When the aqueous conversion of [Sc(OH)2(H2O)4]⁺ (octahedral, singlet) to [Sc(OH)2(H2O)5]⁺ (pentagonal bipyramidal, singlet) (balancing H2O in the liquid state) is calculated with ωB97M-V/SMD//B3LYP-D4 with 12 explicit outer waters and a learned potential's vibrations (remark: not checked against measurements; unsure by about 10 kJ/mol), the ΔG° at 25 °C is 18.0 kJ/mol. We ran ωB97M-V/SMD//B3LYP-D4 with no outer waters on the aqueous conversion of [Co(C3H5NO2S)(H2O)3] (octahedral, quartet, ligand bound by 1 amine N, 1 carboxyl O and 1 thiol S) to [Co(C3H5NO2S)(H2O)4] (octahedral, quartet, ligand bound by 1 amine N and 1 thiol S) (balanced by liquid water; ligand, in any protonation state: L-cysteinate) (remark: not checked against measurements) and found that its ΔG° at 25 °C is 17.7 kJ/mol. We ran LC-ωPBE-D3(BJ)/SMD//B3LYP-D4 with no outer waters on the aqueous conversion of [Ru(P2O7)(H2O)4]⁻ (octahedral, doublet, ligand bound by 2 phosphoryl O) to [Ru(H2P2O7)(OH)2(H2O)2]⁻ (octahedral, doublet, ligand bound by 2 phosphoryl O, protonated at phosphoryl O ×2) (balanced by liquid water; ligand, in any protonation state: pyrophosphate) (remark: not checked against measurements) and found that its ΔG° at 25 °C is 1.8 kJ/mol. When the aqueous conversion of [PbF(H2O)3]⁺ (distorted seesaw, singlet) to [PbF(H2O)5]⁺ (pentagonal pyramidal, singlet) (balancing H2O in the liquid state) is calculated with PBE0-D3(BJ)/SMD//B3LYP-D4 with no outer waters (remark: not checked against measurements), the ΔG° at 25 °C is 19.2 kJ/mol. When the aqueous conversion of [Ni(C3H4N2)(OH)(H2O)4]⁺ (octahedral, triplet, ligand bound by 1 ring N, protonated at ring N) to [Ni(C3H4N2)(OH)(H2O)3]⁺ (square pyramidal, triplet, ligand bound by 1 ring N, protonated at ring N) (balanced by liquid water; ligand, in any protonation state: imidazole) is calculated with ωB97M-V/SMD//B3LYP-D4 with no outer waters (remark: not checked against measurements), the ΔG° at 25 °C is 3.8 kJ/mol. When the aqueous conversion of [WO(HO2)(O2)2(H2O)]⁻ (distorted pentagonal bipyramidal, singlet, ligand bound by 5 O, protonated at O) to [WO(HO2)(O2)2]⁻ (pentagonal pyramidal, singlet, ligand bound by 5 O, protonated at O) (balanced by liquid water; ligand, in any protonation state: peroxide) is calculated with LC-ωPBE-D3(BJ)/SMD//B3LYP-D4 with no outer waters (remark: not checked against measurements; a structure keeps a stray imaginary mode), the ΔG° at 25 °C is -4.9 kJ/mol. We ran ωB97M-V/SMD//B3LYP-D4 with no outer waters on the aqueous conversion of [CrCl2(OH)3(H2O)]²⁻ (octahedral, quartet) to [CrCl2(OH)3]²⁻ (square pyramidal, quartet) (balancing H2O in the liquid state) (remark: not checked against measurements) and found that its ΔG° at 25 °C is 14.7 kJ/mol. When the aqueous conversion of [Zn(C2H2N3)(H2O)5]⁺ (octahedral, singlet, ligand bound by 1 ring N) to [Zn(C2H2N3)(H2O)4]⁺ (trigonal bipyramidal, singlet, ligand bound by 1 ring N) (balanced by liquid water; ligand, in any protonation state: 1,2,3-triazole) is calculated with ωB97M-V/SMD//B3LYP-D4 with no outer waters (remark: not checked against measurements), the ΔG° at 25 °C is 2.5 kJ/mol. We ran PBE0-D3(BJ)/SMD//B3LYP-D4 with no outer waters on the aqueous conversion of [In(C2F3O2)(H2O)5]²⁺ (octahedral, singlet, ligand bound by 1 carboxyl O) to [In(C2F3O2)(H2O)6]²⁺ (pentagonal bipyramidal, singlet, ligand bound by 1 carboxyl O) (balanced by liquid water; ligand, in any protonation state: trifluoroacetate) (remark: not checked against measurements) and found that its ΔG° at 25 °C is 22.9 kJ/mol. When the aqueous conversion of [NbO(C4H4O6)(OH)2]⁻ (distorted octahedral, singlet, ligand bound by 1 alcohol OH and 2 carboxyl O, protonated at alcohol O and coordinated alcohol O) to [NbO(C4H3O6)(OH)(H2O)]⁻ (octahedral, singlet, ligand bound by 1 alcohol O and 2 carboxyl O, protonated at alcohol O) (balanced by liquid water; ligand, in any protonation state: L-tartrate) is calculated with LC-ωPBE-D3(BJ)/SMD//B3LYP-D4 with no outer waters (remark: not checked against measurements), the ΔG° at 25 °C is 9.7 kJ/mol. We ran PBE0-D3(BJ)/SMD//B3LYP-D4 with no outer waters on the aqueous conversion of [SiO(C6H4O2)(OH)2]²⁻ (tetrahedral, singlet, ligand bound by 1 phenolic O) to [Si(C6H4O2)(OH)4]²⁻ (trigonal bipyramidal, singlet, ligand bound by 1 phenolic O) (balanced by liquid water; ligand, in any protonation state: catecholate) (remark: not checked against measurements) and found that its ΔG° at 25 °C is 12.7 kJ/mol. When the aqueous conversion of [NbO(C2H3O2)(OH)3(H2O)]⁻ (distorted octahedral, singlet, ligand bound by 1 carboxyl O) to [NbO(C2H3O2)(OH)3]⁻ (octahedral, singlet, ligand bound by 2 carboxyl O) (balanced by liquid water; ligand, in any protonation state: acetate) is calculated with LC-ωPBE-D3(BJ)/SMD//B3LYP-D4 with no outer waters (remark: not checked against measurements), the ΔG° at 25 °C is -6.3 kJ/mol. When the aqueous conversion of [Sr(H2PO4)(H2O)7]⁺ (square antiprismatic, singlet, ligand bound by 1 phosphoryl O, protonated at phosphoryl O ×2) to [Sr(H2PO4)(H2O)6]⁺ (capped trigonal prismatic, singlet, ligand bound by 1 phosphoryl O, protonated at phosphoryl O ×2) (balanced by liquid water; ligand, in any protonation state: phosphate) is calculated with ωB97M-V/SMD//B3LYP-D4 with no outer waters (remark: not checked against measurements), the ΔG° at 25 °C is 3.4 kJ/mol. When the aqueous conversion of [Ni(C2H2O2S)(H2O)4] (octahedral, triplet, ligand bound by 1 carboxyl O and 1 thiol S) to [Ni(C2H2O2S)(H2O)3] (trigonal bipyramidal, triplet, ligand bound by 1 carboxyl O and 1 thiol S) (balanced by liquid water; ligand, in any protonation state: thioglycolate) is calculated with PBE0-D3(BJ)/SMD//B3LYP-D4 with no outer waters (remark: not checked against measurements), the ΔG° at 25 °C is 0.0 kJ/mol. We ran LC-ωPBE-D3(BJ)/SMD//B3LYP-D4 with no outer waters on the aqueous conversion of [CeF(OH)(H2O)5]⁺ (distorted capped trigonal prismatic, doublet) to [CeF(OH)(H2O)3]⁺ (trigonal bipyramidal, doublet) (balancing H2O in the liquid state) (remark: not checked against measurements) and found that its ΔG° at 25 °C is -16.2 kJ/mol. When the aqueous conversion of [MoO(O2)2(H2O)2] (distorted pentagonal bipyramidal, singlet, ligand bound by 4 O) to [MoO(O2)2(H2O)] (pentagonal pyramidal, singlet, ligand bound by 4 O) (balanced by liquid water; ligand, in any protonation state: peroxide) is calculated with LC-ωPBE-D3(BJ)/SMD//B3LYP-D4 with no outer waters (remark: not checked against measurements), the ΔG° at 25 °C is -1.2 kJ/mol. When the aqueous conversion of [Bi(C3H4N2)(OH)(H2O)5]²⁺ (distorted pentagonal bipyramidal, singlet, ligand bound by 1 ring N, protonated at ring N) to [Bi(C3H4N2)(OH)(H2O)3]²⁺ (square pyramidal, singlet, ligand bound by 1 ring N, protonated at ring N) (balanced by liquid water; ligand, in any protonation state: imidazole) is calculated with PBE0-D3(BJ)/SMD//B3LYP-D4 with no outer waters (remark: not checked against measurements), the ΔG° at 25 °C is -14.5 kJ/mol. We ran r2SCAN-D4/SMD//B3LYP-D4 with no outer waters on the aqueous conversion of [Bi(C2H5NO2)(OH)(H2O)3]²⁺ (distorted pentagonal pyramidal, singlet, ligand bound by 2 carboxyl O, protonated at amine N) to [Bi(C2H4NO2)(H2O)5]²⁺ (pentagonal bipyramidal, singlet, ligand bound by 1 amine N and 1 carboxyl O) (balanced by liquid water; ligand, in any protonation state: glycinate) (remark: not checked against measurements) and found that its ΔG° at 25 °C is 13.7 kJ/mol. We ran ωB97M-V/SMD//B3LYP-D4 with 12 explicit outer waters and a learned potential's vibrations on the aqueous conversion of [Sn(NH3)2(OH)(H2O)]⁺ (seesaw, singlet) to [Sn(NH3)2(OH)]⁺ (trigonal pyramidal, singlet) (balancing H2O in the liquid state) (remark: not checked against measurements; unsure by about 10 kJ/mol) and found that its ΔG° at 25 °C is 16.0 kJ/mol. We ran ωB97M-V/SMD//B3LYP-D4 with no outer waters on the aqueous conversion of [Co(C3H2O4)(OH)(H2O)3]⁻ (octahedral, quartet, ligand bound by 2 carboxyl O) to [Co(C3H2O4)(OH)(H2O)]⁻ (tetrahedral, quartet, ligand bound by 2 carboxyl O) (balanced by liquid water; ligand, in any protonation state: malonate) (remark: not checked against measurements) and found that its ΔG° at 25 °C is -11.4 kJ/mol. When the aqueous conversion of [Sn(NH2OH)(H2O)5]²⁺ (distorted pentagonal pyramidal, singlet, ligand bound by 1 O on N, protonated at amine N) to [Sn(NH2OH)(H2O)3]²⁺ (seesaw, singlet, ligand bound by 1 O on N, protonated at amine N) (balanced by liquid water; ligand, in any protonation state: hydroxylamine) is calculated with ωB97M-V/SMD//B3LYP-D4 with no outer waters (remark: not checked against measurements), the ΔG° at 25 °C is -7.0 kJ/mol. We ran PBE0-D3(BJ)/SMD//B3LYP-D4 with no outer waters on the aqueous conversion of [Sb(C3H2O4)(OH)2(H2O)]⁻ (seesaw, singlet, ligand bound by 1 carboxyl O) to [Sb(C3H2O4)(OH)2]⁻ (seesaw, singlet, ligand bound by 2 carboxyl O) (balanced by liquid water; ligand, in any protonation state: malonate) (remark: not checked against measurements) and found that its ΔG° at 25 °C is -11.0 kJ/mol. We ran ωB97M-V/SMD//B3LYP-D4 with no outer waters on the aqueous conversion of [NbOF(OH)3(H2O)]⁻ (distorted octahedral, singlet) to [NbOF(OH)3]⁻ (trigonal bipyramidal, singlet) (balancing H2O in the liquid state) (remark: not checked against measurements) and found that its ΔG° at 25 °C is 1.0 kJ/mol. We ran r2SCAN-D4/SMD//B3LYP-D4 with no outer waters on the aqueous conversion of [NbF4(OH)(H2O)] (distorted octahedral, singlet) to [NbF4(OH)(H2O)2] (pentagonal bipyramidal, singlet) (balancing H2O in the liquid state) (remark: not checked against measurements) and found that its ΔG° at 25 °C is 17.6 kJ/mol.